According to r2SCAN+rVV10, rubidium tetrabromozincate (P2$_{1}$/c) has an average Bader volume per Rb atom of 29.2 Å³, an average Bader volume per Zn atom of 13.4 Å³ and an average Bader volume per Br atom of 41.4 Å³.
At the r2SCAN+U level, AsCrO$_{6}$Pb (P312) shows an average Bader volume per Pb atom of 20.7 Å³, an average Bader volume per Cr atom of 6.4 Å³, an average Bader volume per As atom of 5.9 Å³ and an average Bader volume per O atom of 13.2 Å³.
At the DFT-r2SCAN level, F$_{6}$LuNa$_{2}$ (P1) shows an average Bader volume per Na atom of 8.1 Å³, an average Bader volume per Lu atom of 10.9 Å³ and an average Bader volume per F atom of 13.3 Å³.
According to DFT-r2SCAN, CSi$_{7}$ (P-43m) has an average Bader volume per Si atom of 17.0 Å³ and an average Bader volume per C atom of 19.0 Å³.